{"compound": "Ta2MoN3(010) surface", "space_group": "Pmc21", "system": "d_slab = 8.9 Å", "method": "r2SCAN", "specific surface energy [J/m²]": 3.01}
{"compound": "CaZnSbH(11-20) surface", "space_group": "R3m", "system": "d_slab = 6.4 Å", "method": "PBEsol", "specific surface energy [J/m²]": 0.56}
{"compound": "TiVAl2(100) surface", "space_group": "I4/mmm", "system": "d_slab = 11.6 Å", "method": "PBEsol", "specific surface energy [J/m²]": 1.94}
{"compound": "Pb2CdSSe2(010) surface", "space_group": "Imm2", "system": "d_slab = 8.9 Å", "method": "HSE12s", "remark": "doubtful: it includes the strain energy of another functional's geometry", "specific surface energy [J/m²]": 0.22}
{"compound": "Ca2Ag(100) surface", "space_group": "I4/mmm", "system": "d_slab = 5.5 Å", "method": "MACE-MPA-0 (machine-learned potential)", "specific surface energy [J/m²]": 0.59}
{"compound": "Sc2InS(11-20) surface", "space_group": "R3m", "system": "d_slab = 5.3 Å", "method": "r2SCAN+SOC", "specific surface energy [J/m²]": 1.09}
{"compound": "Al2O3", "space_group": "C2/c", "system": "(010) surface, 5.7 Å film", "method": "optB86b-vdW", "remark": "doubtful: it includes the strain energy of another functional's geometry", "specific surface energy [J/m²]": 1.84, "measured": "Al2O3 (phase not stated): mean surface energy 0.905 J/m² (face)"}
{"compound": "CePt", "space_group": "Cmcm", "system": "(110) surface, 3.6 Å film", "method": "PBEsol", "specific surface energy [J/m²]": 1.35}
{"compound": "PdAuAg4(100) surface", "space_group": "C2/m", "system": "d_slab = 17.0 Å", "method": "AM05", "remark": "doubtful: it includes the strain energy of another functional's geometry", "specific surface energy [J/m²]": 1.27}
{"compound": "V3W5(110) surface", "space_group": "P4/mmm", "system": "d_slab = 6.5 Å", "method": "r2SCAN", "specific surface energy [J/m²]": 3.43}
{"compound": "InGeI3(110) surface", "space_group": "Cmcm", "system": "d_slab = 12.4 Å", "method": "LDA", "remark": "doubtful: it includes the strain energy of another functional's geometry", "specific surface energy [J/m²]": 0.23}
{"compound": "Pb2CdSe2Te(010) surface", "space_group": "Immm", "system": "d_slab = 12.1 Å", "method": "optB86b-vdW", "remark": "doubtful: it includes the strain energy of another functional's geometry", "specific surface energy [J/m²]": 0.33}
{"compound": "BaMgAgGa(11-20) surface", "space_group": "R3m", "system": "d_slab = 4.7 Å", "method": "PBEsol", "specific surface energy [J/m²]": 0.68}
{"compound": "AcBr2I(100) surface", "space_group": "Cmcm", "system": "d_slab = 9.6 Å", "method": "PBEsol", "specific surface energy [J/m²]": 0.33}
{"compound": "VTaO4(001) surface", "space_group": "P21/c", "system": "d_slab = 7.5 Å", "method": "PET-OMat-S (machine-learned potential)", "specific surface energy [J/m²]": 1.38}
{"compound": "La3Pd2CuIn3(10-10) surface", "space_group": "P-62m", "system": "d_slab = 13.2 Å", "method": "HSE06", "remark": "doubtful: it includes the strain energy of another functional's geometry", "specific surface energy [J/m²]": 1.13}